When PuCl3 (space group P63/m, #176) (ε_biax = +1.5% in the (0001) plane) is calculated with DFT (PBEsol), the magnetic moment is 1.2 μ_B/atom.
When V3CrB8 (space group P6/mmm, #191) is calculated with DFT (PBEsol), the magnetic moment is 0.1 μ_B/atom.
When Mg2EuAs2 (space group P-3m1, #164) (ε_biax = -1.5% in the (0001) plane) is calculated with PBEsol+SOC, the magnetic moment is 1.4 μ_B/atom.
We ran PBEsol+SOC on full-Heusler Co2FeAl (ε_biax = -1% in the (001) plane) and found that its magnetic moment is 1.2 μ_B/atom. Experiment gives unstrained Co2FeAl (Fm-3m) a saturation moment per atom of 1.38 μB (at 4.2 or 5 K).